## IrMn₃ (P6₃/mmc), (0001) surface, 5.9 Å slab
DFT-r2SCAN results
remark: doubtful
surface energy γ: 3.0 J m⁻²

## GaIr₄Mg₂Sb (R3̄m), neutral iridium vacancy (V_Ir) (8-fold site), relative to the pure elements, supercell of 32 atoms
PET-OMat-S (machine-learned potential) results
formation enthalpy: 0.3 eV

## InAlN2 (I-42d), (110) surface, 10.0 Å film
DFT-PBE results
calculated energy band gap: 1.1 eV
expt.: Al0.5In0.5N (alloy, wurtzite, P63mc): optical gap 2.56 eV (film, sputtered on sapphire, degenerate n-type 10^20-10^21 cm-3, Burstein-Moss shifted)

## AlCZr₂ MAX phase, (101̄0) surface, 5.7 Å slab
DFT-r2SCAN results
vacuum work function: 4.1 eV

## MgZnO2 (Pmn21), (100) surface, 8.2 Å film
rigid-ion Morse (force field) results
surface energy γ: 1.3 J m⁻²

## GeSi3 (R3m), neutral Si vacancy (next to 4 Si), 28-atom cell, Ge-rich
DFT (LDA) results
remark: doubtful: it includes the strain energy of another functional's geometry
formation enthalpy: 3.0 eV

## tungsten trisulphide (Pm3̄m)
DFT-PBEsol results
cell volume per atom: 25 Å³/atom

## Cu₂InO₄Sc (P3̄m1), neutral oxygen vacancy (V_O) (site 2 of 2), relative to the pure elements, supercell of 32 atoms
RPBE results
remark: doubtful: it includes the strain energy of another functional's geometry
formation enthalpy: 2.7 eV